Computed values

Calculations on Ni₄MgSb in C2/m, No. 12 with DFT-PBEsol (remark: without LO-TO splitting) yield an ω_max(Γ) of 365 cm-1.
Calculations on Ga₅As₄Sb in I4̄m2, No. 119 (on the lattice of In5As4Sb) with DFT-r2SCAN yield an average distance from each atom to its closest neighbor of 2.673 Å and a mean Ga-site bond distance (CN = 4) of 2.685 Å.
With DFT-PBEsol, we obtain for TiCo₅S₆ in P3̄1m, No. 162 an average volume per atom of 12.4 Å³ per atom.
Calculations on PtAgCuAl₃ in Pmm2, No. 25 with DFT-r2SCAN yield an average volume per atom of 17.1 Å³ per atom.
With DFT-HSE06, we obtain for Nb₆PdPt in Pm3̄, No. 200 (remark: doubtful: it includes the strain energy of another functional's geometry) an E_form of -0.37 eV/atom.
With rMS-RPBEl, we obtain for Al8P3As4Sb in Pm a calculated band gap of 0.96 eV.
With DFT-r2SCAN, we obtain for Ti₂VC₂Si in P6̄m2, No. 187 an e-ph resistivity at 300 K (I ∥ ab) of 38.05 μΩ·cm, a c-axis ρ_e-ph at 300 K of 48.73 μΩ·cm, an electron-phonon coupling strength λ of 0.441 and an electron mean free path at 300 K of 4.641 nm.
With v2-sregTM, we obtain for SrCu₄P₂ in R3̄m, No. 166 a calculated band gap of 0.00 eV.